PBE0-D3(BJ)/SMD//B3LYP-D4 with no outer waters and a literature proton hydration energy predicts that the protolytic equilibrium [Hg(OH)2(H2O)] ⇌ [Hg(OH)3]⁻ + H⁺ in aqueous medium (remark: the same calculation in ωB97M-V/SMD missed its lab check; the method's mean absolute error on like measurements is 4.1 log units) has an acid ionization constant (pK_a) at 25 °C of 22.6.

ωB97M-V/SMD//B3LYP-D4 with no outer waters and a literature proton hydration energy gives the protolytic equilibrium [Pt(OH)4(H2O)2] ⇌ [Pt(OH)5(H2O)]⁻ + H⁺ in aqueous medium (remark: this method missed its lab check; the method's mean absolute error on like measurements is 4.1 log units) an acid ionization constant (pK_a) at 25 °C of 3.7 and a standard Gibbs free energy of reaction at 25 °C of 21.0 kJ/mol.

DLPNO-CCSD(T)/CBS//B3LYP-D4 plus ωB97M-V/SMD solvation with no outer waters and a literature proton hydration energy gives the aqueous equilibrium [Sn(OH)2(H2O)] ⇌ [Sn(OH)3]⁻ + H⁺ (remark: the same calculation in ωB97M-V/SMD missed its lab check; the method's mean absolute error on like measurements is 4.4 log units) an acid ionization constant (pK_a) at 25 °C of 8.5.

ωB97M-V/SMD//B3LYP-D4 with 12 explicit outer waters gives the aqueous equilibrium C2H10N2²⁺ ⇌ C2H9N2⁺ + H⁺ (ligand, in any protonation state: ethylenediamine) (remark: the method's mean absolute error on like measurements is 1.1 log units; a structure keeps a stray imaginary mode) an acid ionization constant (pK_a) at 25 °C of 7.8 and a standard Gibbs free energy of reaction at 25 °C of 44.2 kJ/mol.

ωB97M-V/SMD//B3LYP-D4 with 12 explicit outer waters gives [Co(C2H7NO)(H2O)4]2+ = [Co(C2H7NO)(OH)(H2O)3]+ + H+ (aqueous) (ligand, in any protonation state: ethanolamine) (remark: this method missed its lab check; the method's mean absolute error on like measurements is 1.6 log units) an acid ionization constant (pK_a) at 25 °C of 7.6 and a standard Gibbs free energy of reaction at 25 °C of 43.4 kJ/mol.

ωB97M-V/C-PCM//B3LYP-D4 with no outer waters and a literature proton hydration energy gives the ionic dissociation of H2CO3 in liquid H2O yielding HCO3⁻ + H⁺ (ligand, in any protonation state: carbonate) (remark: the same calculation in ωB97M-V/SMD missed its lab check) an acid ionization constant (pK_a) at 25 °C of 4.1.

PBE0-D3(BJ)/SMD//B3LYP-D4 with 12 explicit outer waters predicts that the aqueous equilibrium [Fe(C2O4)(H2O)4]⁺ ⇌ [Fe(C2O4)(OH)(H2O)3] + H⁺ (ligand, in any protonation state: oxalate) (remark: the same calculation in ωB97M-V/SMD missed its lab check; the method's mean absolute error on like measurements is 2.2 log units) has an acid ionization constant (pK_a) at 25 °C of -0.2.

DLPNO-CCSD(T)/CBS//B3LYP-D4 plus ωB97M-V/SMD solvation with no outer waters and a literature proton hydration energy predicts that the aqueous equilibrium [NbOF3(H2O)2] ⇌ [NbOF3(OH)(H2O)]⁻ + H⁺ (remark: the same calculation in ωB97M-V/SMD missed its lab check; the method's mean absolute error on like measurements is 4.4 log units) has an acid ionization constant (pK_a) at 25 °C of 1.9.